Simulation summary

With UppASD on a fit to orders in HSE06, we obtain for AgFe2GaTe4 (space group I-42m) (remark: near the ordering temperature) a f_max of the magnon dispersion at 300 K of 8.1 THz.